DFT results

formula	symmetry	case	theory	result
PbLi$_2$GeTe$_3$Se	Cm	-	MACE-MPA-0 (machine-learned potential)	G$_{Hill}$ 7.83 GPa; modulus of elasticity (Hill average) 20.46 GPa; max. Γ phonon freq. (computed cell) 293.2 1/cm; Poisson's ratio (Hill) 0.307; longitudinal sound speed in the polycrystalline material 2.326 km s⁻¹; polycrystalline transverse sound velocity 1.228 km s⁻¹
InCuHf	P6$_3$mc	-	PET-OMat-S (machine-learned potential)	G$_{Hill}$ 55.18 GPa; modulus of elasticity (Hill average) 140.7 GPa; stiffness matrix element C11 182.5 GPa; stiffness matrix element C12 72.53 GPa; stiffness matrix element C13 75.95 GPa; stiffness matrix element C33 131.7 GPa
delafossite AlAgO$_2$	R$\bar{3}$m	under 3 GPa	PET-OMAD-S (machine-learned potential)	G$_{Hill}$ 63.07 GPa; modulus of elasticity (Hill average) 169.3 GPa; stiffness matrix element C11 316.1 GPa; stiffness matrix element C12 91.10 GPa; stiffness matrix element C13 78.03 GPa; stiffness matrix element C33 516.1 GPa
ordered Ta$_{0.5}$Nb$_{0.5}$Ni	P4/mmm	-	PET-OMat-S (machine-learned potential)	G$_{Hill}$ 50.62 GPa; modulus of elasticity (Hill average) 139.0 GPa; stiffness matrix element C11 216.6 GPa; stiffness matrix element C12 203.0 GPa; stiffness matrix element C13 127.7 GPa; stiffness matrix element C33 288.0 GPa
Na4SeS3	P3m1	-	PET-OMat-S (machine-learned potential)	G$_{Hill}$ 13.00 GPa; modulus of elasticity (Hill average) 33.07 GPa; max. Γ phonon freq. (computed cell) 427.8 1/cm; E$_{mix}$ (ref. NaSe and NaS, both P63/mmc) 7.311 meV/atom; Poisson's ratio (Hill) 0.272; longitudinal sound speed in the polycrystalline material 4.192 km s⁻¹
MgGeN$_2$	R$\bar{3}$m	-	PET-OMAD-S (machine-learned potential)	G$_{Hill}$ 152.9 GPa; modulus of elasticity (Hill average) 362.7 GPa; stiffness matrix element C11 459.7 GPa; stiffness matrix element C12 115.7 GPa; stiffness matrix element C13 36.03 GPa; stiffness matrix element C33 444.9 GPa
TaW$_2$Si$_2$C$_5$	P3m1	-	SevenNet-l3i5 (machine-learned potential)	G$_{Hill}$ 55.62 GPa; modulus of elasticity (Hill average) 155.4 GPa; stiffness matrix element C11 327.0 GPa; stiffness matrix element C12 185.7 GPa; stiffness matrix element C13 199.1 GPa; stiffness matrix element C33 476.8 GPa
scheelite-type ScVO4	I41/a	-	DFT-PBEsol	G$_{Hill}$ 38.78 GPa; modulus of elasticity (Hill average) 108.2 GPa; stiffness matrix element C11 299.2 GPa; stiffness matrix element C12 147.6 GPa; stiffness matrix element C13 110.9 GPa